First-principles data

* α-cristobalite SiO2(101) with 4.9 single silanols per nm², band of the rock of CH3 bonded to Si (mixed with the antisymmetric Si-C stretch of CH3 bonded to Si; the 3rd highest in wavenumber of 3 such; one mode per cell) at the reacting site after the step O-H* + SiMe3(OEt) → O-SiMe2(OEt)* + CH4, 1.6 nm² cell: DFT-PBEsol (remark: not checked against measurements; the product may have lower forms) IR intensity per cell with the field normal to the surface 0.3 km/mol
* β-Si₃N₄(0001) functionalized with NH₂ at 6.0/nm² and NH at 6.0/nm², band of the rock of NH2 bonded to Si (5 modes per cell) at the reacting site before the step Ru(dmbd)(CO)3 → Ru(dmbd)(CO)2* + CO (dmbd = 2,3-dimethylbutadiene), simulation cell of 1.5 nm²: DFT-PBEsol (remark: not checked against measurements; rough, from few k-points) total in-plane IR intensity per cell (both components added) 680 km/mol